First-principles data

## aqueous cleavage of the Si-O bond of SiH2(SiH3)-OH (a cluster model of silicon) by F⁻, associative pathway, 3 additional explicit waters, etchant concentration 1 mol/L
ωB97M-V/C-PCM//B3LYP-D4 results
remark: this method missed its lab check; the change with temperature is unreliable; rough, as its top isn't a saddle
log10 of the Eyring rate per bond in s⁻¹ (80 °C, 1 mol/L of etchant): -2.3